gas-phase reaction SnF2(OH)2 → SnF(OH)2 + F | a collision-limit estimate on ωB97M(2)//PBE0-D3(BJ) (remark: not checked against measurements) | log10 of an upper bound on the high-pressure rate constant in s⁻¹ (200 °C): -34.0 | log10 of an upper bound on the high-pressure rate constant in s⁻¹ (300 °C): -25.1 | log10 of an upper bound on the high-pressure rate constant in s⁻¹ (400 °C): -18.8
pristine (100)-oriented Si0.5Ge0.5 surface with p(2×2)-ordered asymmetric dimers, recoil ejection of Ge from the surface, kick along the outward normal to the Ge atom, which has 1 Ge-Ge and 2 Ge-Si bonds to the surface and lies 0.01 Å below the highest atom, 1.22 nm² cell at 0 K, one trajectory after a recoil of 7.778 eV | r2SCAN molecular dynamics | magnetic moment within the Ge's atomic spheres (at 13.09 fs): 0.00 μB | magnetic moment within the Ge's atomic spheres (at 24.03 fs): 0.00 μB | magnetic moment within the Ge's atomic spheres (at 39.16 fs): 0.27 μB | magnetic moment within the Ge's atomic spheres (at 57.35 fs): 0.47 μB | magnetic moment within the Ge's atomic spheres (at 74.98 fs): 0.54 μB | magnetic moment within the Ge's atomic spheres (at 98.53 fs): 0.61 μB
an N dangling bond (backed by two Si) near the interface of SiO2 on Si3N4, 4.4 Å into the amorphous Si3N4 from interface 1 | HSE (remark: one site in one model; shallow levels aren't counted) | stable charge with the Fermi level at the VBM of amorphous Si3N4: 1 e | stable charge with the Fermi level at the CBM of amorphous Si3N4: -1 e
reaction Ru(cymene)(chd)* → Ru(chd)* + cymene* on Ru(0001) precovered with 0.6 cymene per nm², 1.59 nm² cell, chd: 1,3-cyclohexadiene, cymene: p-cymene | optB88-vdW//rev-vdW-DF2 (remark: the same calculation in rev-vdW-DF2 missed its lab check on clean surfaces' barriers; the barrier may be too high, as the path starts above the reactants' lowest state; any barrier to entering the layer is left out) | energy of the transition state relative to the gas-phase reactant: -0.58 eV